DFT results

DFT-HSE06 gives a Ba6IrO2(010) slab (C2/m) (4.4 Å slab) (remark: doubtful: it includes the strain energy of another functional's geometry) a specific surface energy of 0.31 J m⁻².
DFT-PBEsol gives the (11-20) surface of PdAuBi6 (R-3) (3.5 Å film) a specific surface energy of 0.55 J m⁻².
DFT (LDA) gives a TaNbWMo(110) slab (P4mm) (11.3 Å slab) (remark: doubtful: it includes the strain energy of another functional's geometry) a specific surface energy of 3.10 J m⁻².
MACE-MPA-0 (machine-learned potential) predicts that a HgTl2SnI4(010) slab (C2/m) (4.6 Å slab) has a specific surface energy of 0.08 J m⁻².
r²SCAN+rVV10 gives a TaW3(010) slab (Immm) (9.0 Å slab) (remark: doubtful: it includes the strain energy of another functional's geometry) a specific surface energy of 3.66 J m⁻².
DFT-PBEsol gives a LaIr2Ga2(100) slab (P4/nmm) (8.5 Å slab) a specific surface energy of 1.50 J m⁻².
DFT-r2SCAN gives a HgGeSe(100) slab (Pmn2_1) (11.6 Å slab) a specific surface energy of 0.22 J m⁻².
DFT-PBEsol gives an AgCu4(001) slab (P4/nmm) (17.1 Å slab) a specific surface energy of 1.05 J m⁻².